{"formula": "Heusler TiPd2Sn", "case": "Co at the Pd position, 1 of 16 replaced", "xc": "r2SCAN meta-GGA", "unit cell dimension a [angstrom]": 6.404, "average nearest-neighbor distance at the 8-coordinate dopant site [angstrom]": 2.596, "atomic volume change ΔΩ/Ω0 [%]": -0.681}
{"formula": "Sc3Ga", "sg": "P63/mmc, hexagonal", "xc": "r2SCAN meta-GGA", "cell volume per atom [Å3/atom]": 21}
{"formula": "HgZn2S3", "sg": "P21, monoclinic", "xc": "DFT (PBEsol)", "remark": "doubtful: it relaxed to a cell whose proportions differ from the given one's by over 8%", "frequency of the lowest Γ-point optical mode (negative values denote imaginary frequencies) [cm-1]": 21.97}
{"formula": "silica", "sg": "I41/amd, tetragonal", "case": "N at the O position (site 1 of 3), N doping level: 6.25%", "experimental value": "undoped SiO2 (amorphous, fused silica): band gap 9.0 eV (298 K)", "xc": "DD-PBE0", "remark": "doubtful", "calculated largest Eg near the Fermi energy [eV]": 6.953}
{"formula": "α-TiCr2", "case": "Mo at the Cr position, 1 of 16 replaced", "xc": "AM05", "substitutional energy [eV]": 0.4}
{"formula": "LiNbIrAl", "sg": "F-43m", "xc": "DFT (PBEsol)", "remark": "without LO-TO splitting", "ω_max(Γ) [cm-1]": 451}
{"formula": "NbFeP (010)", "sg": "Pnma, orthorhombic", "case": "thickness t = 7.1 Å", "xc": "DFT (PBEsol)", "workfunction [eV]": 4.4}
{"formula": "Cd8S4SeTe3", "sg": "Cm", "xc": "r2SCAN+SOC", "remark": "doubtful: it includes the strain energy of another functional's geometry", "formation energy [eV/atom]": -0.7}
{"formula": "CrMoAs2", "sg": "Pmc21, orthorhombic", "xc": "SCAN+rVV10", "D(E) averaged from about 0.2 eV below to about 0.2 eV above EF [states/eV per atom]": 0.680}
{"formula": "TiV2Mn (100)", "sg": "Immm, orthorhombic", "case": "thickness t = 8.8 Å", "xc": "DFT-LDA", "remark": "doubtful: it includes the strain energy of another functional's geometry", "surface energy σ [J m-2]": 3.1}
{"formula": "SrZnO2", "sg": "Pna21", "case": "(010) surface, 10.8 Å film", "xc": "optPBE-vdW", "remark": "doubtful: it includes the strain energy of another functional's geometry", "surface energy σ [J m-2]": 0.8}
{"formula": "kusachiite (copper bismuth oxide)", "case": "Sb at the Bi position, 1 of 8 replaced", "xc": "PBEsol+DMFT", "remark": "not the ground state", "largest long-lived d-shell local moment in the paramagnetic state [μ_B]": 0.816, "maximum equal-time d-shell moment [μ_B]": 0.930}
{"formula": "LuMn2Ge2 (100)", "sg": "I4/mmm, tetragonal", "case": "thickness t = 7.7 Å", "xc": "DFT (PBEsol)", "mean NN distance [angstrom]": 2.479, "z_max − z_min of the slab's atomic positions [angstrom]": 6.110, "shortest interatomic contact [angstrom]": 2.333}
{"formula": "Au2CuPbTe4", "sg": "Fmm2, orthorhombic", "xc": "r2SCAN+rVV10", "cell volume per atom [Å3/atom]": 31}
{"formula": "HfGaAl (100)", "sg": "P4/nmm, tetragonal", "case": "thickness t = 5.8 Å", "xc": "DFT (PBEsol)", "workfunction [eV]": 4.2}
{"formula": "MnFe6Co7", "sg": "P2/m, monoclinic", "xc": "HSE06 hybrid DFT", "D(E) averaged from about 0.4 eV below to about 0.4 eV above EF [states/eV per atom]": 0.281, "spin polarization around the Fermi energy [%]": -23.06, "largest on-site spin moment [μ_B]": 3.620}